First-principles data

Q: What does MN15-L give for SiCl4 (I-43m, No. 217) (at a pressure of 1.5 GPa)?
A: The harmonic mean of the directional hole effective masses is 1.716 m0.

Task: estimate the GLLB-SC result for NaHSe (P2_1/m, No. 11) (remark: doubtful).
Answer: harmonic mean of the directional hole effective masses 0.856 m0

Task: estimate the optB88-vdW result for SnFI (Pnma, No. 62).
Answer: harmonic mean of the directional hole effective masses 1.109 m0

Task: estimate the DFT-PBEsol result for zincblende CdSe (F-43m, No. 216) ([111] axis strained uniaxially by +0.75%).
Answer: harmonic mean of the directional hole effective masses 0.140 m0, strain energy 0.262 meV per atom and uniaxial stress σ (positive in tension) 0.454 GPa
Measurements on unstrained CdSe (P63mc) find a hole mass of 0.6 m_e.

Task: estimate the DFT (LDA) result for In4ZnP4Se (R3m, No. 160).
Answer: harmonic mean of the directional hole effective masses 0.132 m0

Task: estimate the WC result for PbZn3Se2Te2 (Pmm2) (remark: doubtful).
Answer: harmonic mean of the directional hole effective masses 0.277 m0

Q: What does DFT-PBEsol give for ordered MgSiSb0.5P0.5As (P1, No. 1)?
A: The harmonic mean of the directional hole effective masses is 0.229 m0.

Q: What does AK13 give for ordered In0.5Al0.5P (P3m1, No. 156)?
A: The harmonic mean of the directional hole effective masses is 0.450 m0.

Q: What does mBJ give for Sc2Ge2O7 (C2/c, No. 15) (remark: doubtful)?
A: The harmonic mean of the directional hole effective masses is 3.903 m0.

Task: estimate the HSE06+D3 result for C20H16Br2 (P-1, No. 2) ((001) in-plane biaxial strain of -0.75%) (remark: doubtful).
Answer: harmonic mean of the directional hole effective masses 6.381 m0

Q: What does mBJ give for Mg5CaAs4 (P-3m1, No. 164) ((0001) in-plane biaxial strain of -1%)?
A: The harmonic mean of the directional hole effective masses is 0.320 m0.

Q: What does DFT-PBEsol give for Cd2CaS3 (C2/m, No. 12) (using the CaMg2S3 cell parameters)?
A: The harmonic mean of the directional hole effective masses is 0.429 m0, the VRH shear modulus G is 41.88 GPa, the polycrystalline Young's modulus (Hill) is 110.9 GPa, the Hill-averaged Poisson ratio is 0.324 and the isotropic aggregate V_P is 5.531 km/s.

Q: What does r²SCAN+rVV10 give for MnAgKCl6 (P312, No. 149) (remark: doubtful)?
A: The harmonic mean of the directional hole effective masses is 3.338 m0.

Q: What does WC give for VAlMg2O6 (R3, No. 146)?
A: The harmonic mean of the directional hole effective masses is 1.361 m0.

Q: What does TPSS give for PtBaO3 (P6_3/mmc, No. 194) (using the BaNiO3 cell parameters) (remark: doubtful: the gap is so narrow that the bands may be inverted)?
A: The harmonic mean of the directional hole effective masses is 0.758 m0.

Task: estimate the DFT-PBEsol result for Mg2BaO3 (Immm, No. 71).
Answer: harmonic mean of the directional hole effective masses 0.866 m0